- zirconium bismuth telluride Zr3BiTe (P2_1/m): r²SCAN ρ_calc 8.11 g cm⁻³, ΔE vs. competing phases 16 meV/atom, cohesive energy of the solid 4.98 eV/atom, D(E_F) 0.58 per eV per atom
- palladium gallium telluride Pd8Ga2Te (C2/m): r²SCAN ρ_calc 10.69 g cm⁻³, ΔE vs. competing phases 16 meV/atom, cohesive energy of the solid 4.15 eV/atom, D(E_F) 0.43 per eV per atom
- beryllium carbide Be2C (Fm-3m): r2SCAN+rVV10 ρ_calc 2.46 g cm⁻³, ΔE vs. competing phases -282 meV/atom, cohesive energy of the solid 5.45 eV/atom [experimental value: density 2.44 g/cm³ (X-ray), cohesive energy 5.12 eV per atom (cubic, atomization energy from thermochemical data at 298 K)]
- Mn4Fe3Ga2 intermetallic (P-1): r²SCAN ρ_calc 7.27 g cm⁻³, ΔE vs. competing phases 83 meV/atom, cohesive energy of the solid 3.68 eV/atom, D(E_F) 0.51 per eV per atom
- KSrBi2 intermetallic (C2/m): r²SCAN ρ_calc 5.53 g cm⁻³, ΔE vs. competing phases 101 meV/atom, cohesive energy of the solid 2.46 eV/atom, D(E_F) 0.33 per eV per atom
- As2 Ca1 P1 (P-1): r2SCAN+rVV10 ρ_calc 4.16 g cm⁻³, ΔE vs. competing phases 5 meV/atom, cohesive energy of the solid 3.68 eV/atom
- NaLaP2S6 (P-31c): r²SCAN ρ_calc 2.63 g cm⁻³, ΔE vs. competing phases 90 meV/atom, cohesive energy of the solid 4.00 eV/atom
- zirconium aluminum carbide Zr3AlC2 (P-3m1): r2SCAN+rVV10 ρ_calc 5.67 g cm⁻³, ΔE vs. competing phases 35 meV/atom, cohesive energy of the solid 7.04 eV/atom, D(E_F) 0.24 per eV per atom [experimental value: Zr3AlC2 (P63/mmc): density 5.77 g/cm³ (theoretical density from lattice parameters)]